Relaxed structures from a DFT study of Ag substituting for Cu at the (112)[1-10] symmetric tilt grain boundary in θ-CuAl2

They can include metastable forms and reference structures, such as a clean host or a free molecule. Learned potentials proposed many of the starting structures, and made any amorphous part.

A slab (AgAl92Cu45), relaxed in r2SCAN with the first 26 atoms held:
138
Lattice="8.4873 4.8752 0 0 9.7504 0 0 0 36.73" pbc="T T F"
Al 4.653 9.861 16.33
Cu 5.326 12.283 16.344
Cu 1.134 2.365 16.442
Cu 1.128 7.278 16.404
Cu 5.34 7.372 16.353
Al 7.498 8.501 16.944
Al 7.402 13.268 17.236
Al 3.289 3.054 17.622
Al 3.202 7.982 17.62
Al 0.022 5.878 18.091
Al 8.321 5.877 18.073
Cu 2.542 5.522 18.235
Cu 2.274 10.495 18.33
Al 5.314 6.227 18.544
Cu 5.461 8.673 18.502
Al 5.428 11.358 18.605
Al 1.071 3.484 19.176
Al 1.094 8.432 19.334
Cu 7.394 7.242 19.864
Cu 7.496 12.094 19.878
Cu 3.29 2.313 19.969
Cu 3.291 7.186 19.957
Al 6.75 4.679 20.083
Al 3.899 9.619 20.14
Al 6.899 9.654 20.135
Al 3.986 4.658 20.159
Al 3.205 8.315 6.542
Al 3.2 3.479 6.975
Cu 3.199 6.042 7.176
Al 7.555 6.23 7.544
Al 7.324 11.102 7.539
Al 1.129 4.962 7.661
Al 5.258 4.968 7.692
Cu 1.133 7.435 7.793
Cu 5.269 7.442 7.806
Cu 1.137 2.538 7.921
Cu 5.264 12.293 7.932
Al 1.751 9.945 7.956
Al 4.641 9.949 7.977
Al 7.39 8.648 8.604
Al 7.491 13.518 8.595
Al 3.203 7.392 9.349
Al 3.204 2.4 9.471
Cu 1.093 3.789 10.005
Cu 5.312 3.795 10.026
Al 0.333 6.221 10.023
Al 6.064 6.237 10.046
Cu 1.068 8.615 10.01
Cu 5.325 8.625 10.041
Al 0.316 1.347 10.063
Al 6.084 11.108 10.081
Al 3.201 5.056 10.683
Al 3.195 9.832 10.71
Al 7.44 8.579 11.436
Al 7.438 13.452 11.435
Al 1.838 2.514 12.097
Cu 1.074 4.947 12.103
Cu 5.317 4.961 12.131
Al 1.842 7.389 12.089
Al 4.542 7.404 12.114
Cu 1.065 9.821 12.105
Cu 5.322 9.841 12.147
Al 4.558 12.284 12.12
Al 7.44 6.227 12.747
Al 7.44 11.1 12.752
Al 3.195 4.884 13.523
Al 3.191 9.728 13.518
Cu 1.066 1.268 14.181
Al 0.256 3.646 14.151
Al 6.099 3.705 14.211
Cu 1.058 6.145 14.175
Cu 5.324 6.172 14.214
Al 0.272 8.527 14.164
Al 6.086 8.587 14.227
Cu 5.315 11.037 14.23
Al 3.188 2.527 14.851
Al 3.192 7.406 14.861
Al 7.442 5.953 15.543
Al 7.451 10.952 15.559
Al 1.781 4.774 16.07
Al 1.817 9.681 16.084
Al 4.6 4.947 16.242
Al 1.143 1.104 20.708
Al 1.184 5.896 20.693
Al 5.377 7.291 21.395
Al 5.403 12.125 21.387
Cu 7.509 6.039 22.043
Al 2.464 3.541 22.131
Cu 3.274 6.015 22.136
Al 2.486 8.417 22.136
Al 8.301 8.425 22.09
Cu 7.55 10.929 22.092
Al 8.311 13.327 22.068
Cu 3.27 10.901 22.159
Al 5.395 4.736 22.738
Al 5.396 9.607 22.745
Al 1.137 1.23 23.541
Al 1.152 6.108 23.553
Cu 7.526 4.832 24.132
Al 6.74 12.142 24.15
Cu 3.242 4.809 24.211
Al 4.001 7.268 24.243
Al 6.741 7.261 24.152
Cu 3.249 9.69 24.222
Cu 7.521 9.709 24.154
Al 4.008 2.393 24.253
Al 1.138 3.574 24.908
Al 1.151 8.451 24.909
Al 5.361 4.89 25.486
Al 5.362 9.808 25.504
Al 8.356 6.114 26.222
Cu 7.49 8.468 26.223
Cu 7.503 13.339 26.214
Cu 3.225 3.636 26.349
Al 2.519 6.1 26.33
Al 2.533 10.972 26.346
Al 8.333 10.98 26.252
Cu 3.246 8.521 26.364
Al 5.313 7.26 26.931
Al 5.308 12.172 27.023
Al 1.036 3.667 27.783
Al 1.042 8.539 27.766
Al 6.507 5.027 27.85
Al 6.466 9.858 27.891
Cu 7.361 7.37 28.521
Cu 7.378 12.211 28.53
Cu 3.244 2.406 28.584
Al 3.468 4.839 28.565
Cu 3.262 7.269 28.564
Al 3.408 9.725 28.624
Al 1.059 6.131 28.948
Al 0.994 1.231 28.954
Cu 5.381 3.734 29.576
Al 5.359 6.135 29.985
Ag 5.326 8.605 29.955
Al 5.336 11.185 29.959
Al 7.683 4.512 30.184
Al 7.764 9.531 30.195

A slab (AgAl92Cu45), relaxed in r2SCAN with the first 26 atoms held:
138
Lattice="8.4873 4.8752 0 0 9.7504 0 0 0 36.73" pbc="T T F"
Al 4.653 9.861 16.33
Cu 5.326 12.283 16.344
Cu 1.134 2.365 16.442
Cu 1.128 7.278 16.404
Cu 5.34 7.372 16.353
Al 7.498 8.501 16.944
Al 7.402 13.268 17.236
Al 3.289 3.054 17.622
Al 3.202 7.982 17.62
Al 0.022 5.878 18.091
Al 8.321 5.877 18.073
Cu 2.542 5.522 18.235
Cu 2.274 10.495 18.33
Al 5.314 6.227 18.544
Cu 5.461 8.673 18.502
Al 5.428 11.358 18.605
Al 1.071 3.484 19.176
Al 1.094 8.432 19.334
Cu 7.394 7.242 19.864
Cu 7.496 12.094 19.878
Cu 3.29 2.313 19.969
Cu 3.291 7.186 19.957
Al 6.75 4.679 20.083
Al 3.899 9.619 20.14
Al 6.899 9.654 20.135
Al 3.986 4.658 20.159
Al 3.044 8.353 6.432
Al 3.194 3.462 6.957
Cu 3.156 6.038 7.079
Al 7.609 6.185 7.532
Ag 5.324 7.538 7.487
Al 7.295 11.068 7.544
Al 1.126 4.96 7.659
Al 5.231 4.951 7.692
Cu 1.099 7.418 7.785
Cu 1.152 2.54 7.934
Al 1.666 9.922 7.942
Cu 5.258 12.294 7.929
Al 4.467 10.02 7.991
Al 7.444 8.638 8.648
Al 7.471 13.495 8.6
Al 3.18 7.396 9.294
Al 3.205 2.42 9.49
Cu 1.114 3.795 10.014
Cu 5.307 3.805 10.025
Al 0.322 6.218 10.024
Cu 1.052 8.609 10.012
Cu 5.316 8.617 10.011
Al 0.321 1.354 10.073
Al 6.079 6.232 10.061
Al 6.065 11.095 10.065
Al 3.208 5.092 10.673
Al 3.194 9.818 10.695
Al 7.434 8.576 11.437
Al 7.432 13.45 11.439
Al 1.846 2.516 12.106
Cu 1.075 4.947 12.107
Cu 5.316 4.959 12.138
Al 1.843 7.386 12.087
Al 4.541 7.404 12.099
Cu 1.069 9.819 12.103
Cu 5.32 9.839 12.138
Al 4.562 12.282 12.12
Al 7.441 6.226 12.749
Al 7.437 11.097 12.749
Al 3.195 4.886 13.524
Al 3.194 9.724 13.512
Cu 1.068 1.266 14.18
Al 0.255 3.645 14.153
Al 6.099 3.705 14.212
Cu 1.057 6.146 14.176
Cu 5.322 6.174 14.214
Al 0.273 8.526 14.163
Al 6.082 8.586 14.223
Cu 5.314 11.034 14.229
Al 3.188 2.526 14.851
Al 3.192 7.406 14.861
Al 7.441 5.954 15.542
Al 7.45 10.953 15.558
Al 1.781 4.774 16.07
Al 1.815 9.681 16.086
Al 4.597 4.947 16.242
Al 1.143 1.103 20.708
Al 1.185 5.895 20.693
Al 5.376 7.289 21.394
Al 5.403 12.125 21.386
Cu 7.509 6.039 22.042
Al 2.465 3.542 22.136
Cu 3.275 6.016 22.137
Al 2.487 8.416 22.136
Al 8.302 8.424 22.088
Cu 7.551 10.931 22.091
Al 8.312 13.328 22.07
Cu 3.271 10.902 22.158
Al 5.394 4.735 22.74
Al 5.397 9.606 22.74
Al 1.135 1.23 23.54
Al 1.153 6.109 23.551
Cu 7.523 4.836 24.133
Al 6.74 7.263 24.15
Cu 7.526 9.707 24.15
Cu 3.243 4.812 24.217
Cu 3.244 9.691 24.222
Al 6.741 12.142 24.15
Al 4.002 2.394 24.257
Al 4.001 7.268 24.252
Al 1.145 3.57 24.908
Al 1.146 8.451 24.907
Al 5.359 4.92 25.488
Al 5.359 9.794 25.487
Al 8.348 6.107 26.235
Cu 7.501 8.462 26.219
Al 8.346 10.982 26.244
Cu 7.503 13.341 26.21
Cu 3.228 3.639 26.36
Al 2.527 6.095 26.351
Cu 3.233 8.514 26.361
Al 2.531 10.969 26.356
Al 5.308 7.293 26.992
Al 5.308 12.174 26.991
Al 1.04 3.645 27.782
Al 6.479 5.003 27.849
Al 1.04 8.519 27.778
Al 6.468 9.879 27.851
Cu 7.356 7.357 28.541
Cu 7.356 12.23 28.537
Cu 3.259 2.389 28.595
Al 3.435 4.829 28.609
Cu 3.257 7.265 28.593
Al 3.43 9.703 28.619
Al 1.005 1.219 28.954
Al 1.007 6.096 28.956
Cu 5.364 3.727 29.608
Cu 5.362 8.602 29.613
Al 5.34 6.231 29.933
Al 5.338 11.107 29.939
Al 7.64 4.585 30.192
Al 7.636 9.473 30.194

A slab (AgAl92Cu45), relaxed in r2SCAN with the first 26 atoms held:
138
Lattice="8.4873 4.8752 0 0 9.7504 0 0 0 36.73" pbc="T T F"
Al 4.653 9.861 16.33
Cu 5.326 12.283 16.344
Cu 1.134 2.365 16.442
Cu 1.128 7.278 16.404
Cu 5.34 7.372 16.353
Al 7.498 8.501 16.944
Al 7.402 13.268 17.236
Al 3.289 3.054 17.622
Al 3.202 7.982 17.62
Al 0.022 5.878 18.091
Al 8.321 5.877 18.073
Cu 2.542 5.522 18.235
Cu 2.274 10.495 18.33
Al 5.314 6.227 18.544
Cu 5.461 8.673 18.502
Al 5.428 11.358 18.605
Al 1.071 3.484 19.176
Al 1.094 8.432 19.334
Cu 7.394 7.242 19.864
Cu 7.496 12.094 19.878
Cu 3.29 2.313 19.969
Cu 3.291 7.186 19.957
Al 6.75 4.679 20.083
Al 3.899 9.619 20.14
Al 6.899 9.654 20.135
Al 3.986 4.658 20.159
Al 3.204 8.316 6.542
Al 3.199 3.481 6.975
Cu 3.197 6.043 7.177
Al 7.554 6.231 7.544
Al 7.322 11.103 7.539
Al 1.127 4.963 7.66
Al 5.257 4.969 7.692
Cu 1.132 7.436 7.792
Cu 5.268 7.443 7.806
Cu 1.136 2.539 7.921
Cu 5.263 12.294 7.932
Al 1.75 9.946 7.956
Al 4.64 9.949 7.977
Al 7.389 8.649 8.604
Al 7.49 13.519 8.595
Al 3.202 7.393 9.349
Al 3.203 2.401 9.471
Cu 1.092 3.79 10.005
Cu 5.311 3.796 10.025
Al 0.333 6.222 10.023
Al 6.063 6.238 10.046
Cu 1.067 8.616 10.01
Cu 5.324 8.626 10.041
Al 0.315 1.348 10.063
Al 6.084 11.109 10.081
Al 3.2 5.057 10.682
Al 3.194 9.833 10.71
Al 7.439 8.579 11.436
Al 7.438 13.453 11.435
Al 1.837 2.514 12.097
Cu 1.074 4.947 12.103
Cu 5.317 4.962 12.131
Al 1.841 7.39 12.089
Al 4.541 7.404 12.114
Cu 1.064 9.822 12.105
Cu 5.321 9.841 12.147
Al 4.558 12.285 12.12
Al 7.439 6.228 12.747
Al 7.439 11.101 12.752
Al 3.195 4.885 13.523
Al 3.19 9.728 13.518
Cu 1.066 1.269 14.181
Al 0.256 3.646 14.151
Al 6.098 3.706 14.211
Cu 1.058 6.145 14.176
Cu 5.324 6.173 14.214
Al 0.271 8.527 14.164
Al 6.086 8.587 14.227
Cu 5.314 11.038 14.23
Al 3.188 2.527 14.85
Al 3.192 7.406 14.861
Al 7.442 5.953 15.543
Al 7.451 10.952 15.559
Al 1.781 4.774 16.07
Al 1.817 9.681 16.084
Al 4.6 4.947 16.242
Al 1.143 1.104 20.708
Al 1.183 5.897 20.693
Al 5.376 7.286 21.391
Al 5.402 12.129 21.386
Cu 7.507 6.04 22.044
Al 2.464 3.541 22.136
Cu 3.273 6.013 22.135
Al 2.486 8.413 22.134
Al 8.301 8.425 22.087
Cu 7.548 10.933 22.092
Al 8.31 13.33 22.069
Cu 3.27 10.901 22.157
Al 5.395 9.605 22.731
Al 5.39 4.735 22.755
Al 1.134 1.233 23.539
Al 1.153 6.106 23.553
Cu 7.52 4.839 24.134
Al 6.733 7.265 24.147
Cu 7.524 9.71 24.147
Cu 3.246 4.811 24.216
Cu 3.24 9.682 24.216
Al 6.736 12.144 24.15
Al 3.996 2.389 24.262
Al 4 7.262 24.254
Al 1.141 3.574 24.91
Al 1.147 8.447 24.901
Al 5.357 4.92 25.532
Al 5.35 9.791 25.471
Al 8.345 6.126 26.22
Cu 7.48 8.476 26.213
Cu 7.51 13.346 26.203
Al 2.516 6.095 26.335
Al 8.332 10.976 26.267
Cu 3.222 3.622 26.357
Cu 3.238 8.516 26.366
Al 2.523 10.951 26.357
Al 5.302 7.265 27.015
Al 5.335 12.192 26.951
Al 1.02 3.676 27.77
Al 1.05 8.505 27.767
Al 6.4 9.881 27.845
Al 6.582 4.994 27.91
Al 3.622 4.903 28.497
Cu 7.356 7.392 28.508
Cu 7.375 12.184 28.511
Cu 3.269 7.27 28.605
Al 3.45 9.659 28.66
Ag 3.226 2.425 28.887
Al 0.907 1.172 28.966
Al 1.078 6.104 28.976
Cu 5.458 3.742 29.685
Cu 5.399 8.591 29.651
Al 5.441 6.23 29.987
Al 5.461 11.088 30.041
Al 7.709 9.451 30.124
Al 7.745 14.153 30.257

A slab (AgAl92Cu45), relaxed in r2SCAN with the first 26 atoms held:
138
Lattice="8.4873 4.8752 0 0 9.7504 0 0 0 36.73" pbc="T T F"
Al 4.653 9.861 16.33
Cu 5.326 12.283 16.344
Cu 1.134 2.365 16.442
Cu 1.128 7.278 16.404
Cu 5.34 7.372 16.353
Al 7.498 8.501 16.944
Al 7.402 13.268 17.236
Al 3.289 3.054 17.622
Al 3.202 7.982 17.62
Al 0.022 5.878 18.091
Al 8.321 5.877 18.073
Cu 2.542 5.522 18.235
Cu 2.274 10.495 18.33
Al 5.314 6.227 18.544
Cu 5.461 8.673 18.502
Al 5.428 11.358 18.605
Al 1.071 3.484 19.176
Al 1.094 8.432 19.334
Cu 7.394 7.242 19.864
Cu 7.496 12.094 19.878
Cu 3.29 2.313 19.969
Cu 3.291 7.186 19.957
Al 6.75 4.679 20.083
Al 3.899 9.619 20.14
Al 6.899 9.654 20.135
Al 3.986 4.658 20.159
Al 3.24 8.34 6.479
Al 3.308 3.546 6.805
Cu 3.23 6.079 7.084
Al 7.453 6.21 7.534
Al 7.341 11.119 7.523
Ag 1.159 2.512 7.651
Al 1.193 5.032 7.68
Al 5.206 4.984 7.79
Cu 1.137 7.448 7.774
Cu 5.265 7.466 7.811
Cu 5.278 12.305 7.923
Al 1.79 9.848 7.993
Al 4.642 9.962 7.973
Al 7.37 8.687 8.594
Al 7.492 13.524 8.605
Al 3.202 7.385 9.316
Al 3.243 2.438 9.435
Cu 1.095 3.776 9.979
Cu 5.325 3.796 10.043
Al 0.34 6.212 10.024
Cu 1.065 8.6 10.024
Cu 5.312 8.636 10.044
Al 0.307 1.33 10.053
Al 6.071 6.257 10.073
Al 6.09 11.113 10.075
Al 3.198 5.058 10.672
Al 3.187 9.853 10.695
Al 7.445 8.577 11.417
Al 7.439 13.449 11.449
Al 1.838 2.506 12.069
Cu 1.076 4.938 12.098
Cu 5.314 4.966 12.14
Al 1.842 7.381 12.093
Al 4.537 7.41 12.121
Cu 1.065 9.818 12.108
Cu 5.32 9.843 12.145
Al 4.557 12.285 12.121
Al 7.438 6.233 12.749
Al 7.442 11.091 12.751
Al 3.193 4.88 13.52
Al 3.19 9.729 13.514
Al 0.258 3.644 14.143
Cu 1.069 1.27 14.178
Al 6.098 3.707 14.214
Cu 1.058 6.14 14.176
Cu 5.324 6.174 14.218
Al 0.271 8.523 14.167
Al 6.086 8.588 14.227
Cu 5.314 11.038 14.228
Al 3.188 2.527 14.852
Al 3.191 7.404 14.86
Al 7.444 5.955 15.542
Al 7.451 10.953 15.559
Al 1.782 4.772 16.069
Al 1.817 9.682 16.084
Al 4.6 4.947 16.245
Al 1.143 1.104 20.708
Al 1.185 5.895 20.693
Al 5.376 7.289 21.394
Al 5.403 12.125 21.386
Cu 7.509 6.039 22.042
Al 2.464 3.541 22.136
Cu 3.275 6.016 22.137
Al 2.487 8.416 22.136
Al 8.302 8.424 22.088
Cu 7.55 10.93 22.091
Al 8.312 13.328 22.069
Cu 3.271 10.902 22.158
Al 5.394 4.734 22.739
Al 5.396 9.607 22.74
Al 1.135 1.23 23.54
Al 1.153 6.108 23.551
Cu 7.523 4.835 24.133
Al 6.739 7.263 24.15
Cu 7.525 9.706 24.15
Cu 3.243 4.811 24.217
Cu 3.243 9.69 24.222
Al 6.74 12.141 24.15
Al 4.001 2.394 24.257
Al 4 7.267 24.253
Al 1.144 3.57 24.908
Al 1.145 8.45 24.907
Al 5.358 4.919 25.488
Al 5.358 9.794 25.486
Al 8.348 6.106 26.234
Cu 7.5 8.461 26.219
Al 8.344 10.981 26.245
Cu 7.502 13.34 26.21
Cu 3.227 3.638 26.36
Al 2.526 6.094 26.351
Cu 3.231 8.514 26.361
Al 2.53 10.968 26.356
Al 5.307 7.291 26.991
Al 5.307 12.173 26.991
Al 1.038 3.644 27.782
Al 6.479 5.003 27.849
Al 1.038 8.518 27.777
Al 6.464 9.877 27.849
Cu 7.354 7.357 28.54
Cu 7.355 12.228 28.536
Cu 3.257 2.388 28.596
Al 3.433 4.828 28.609
Cu 3.256 7.264 28.593
Al 3.427 9.701 28.62
Al 1.002 1.217 28.953
Al 1.006 6.095 28.956
Cu 5.362 3.726 29.607
Cu 5.36 8.601 29.613
Al 5.338 6.23 29.931
Al 5.335 11.106 29.938
Al 7.637 4.582 30.193
Al 7.633 9.474 30.192
